Calculated properties

With DFT (PBEsol), we obtain for a neutral Ru vacancy in CsCl-type SiRu in Pm-3m (32-atom cell) a mean outward shift of the defect site's first shell of neighbours of -0.113 Å and a largest shift of a host atom of 0.113 Å.